* trigonal bismuth sulfide bromide [P3m1, trigonal]: r²SCAN+rVV10 theoretical density 5.96 g/cm³, energy above the convex hull of competing phases 51 meV/atom, atomization energy per atom 2.97 eV/atom [experiment: BiSBr (Pnma): density = 6.83 g/cm³ (298 K, X-ray)]
* ThBi2 [P4/nmm]: phonons alone in r²SCAN, at 300 K electron mean free path λ at 300 K (r2SCAN) 12.5 nm
* cubic FeY2H6 [Fm-3m, cubic]: r²SCAN mean atomic volume 9.2 A^3/atom
* tetragonal Rh2Mg2Ge [P4/mbm, tetragonal]: a learned potential, which relaxed it where DFT didn't MLIP-relaxed volume 16.24 A^3/atom, formation energy E_f from a purely MLIP-based relaxation -0.549 eV/atom, MLIP hull distance at the MLIP-optimized geometry 50 meV/atom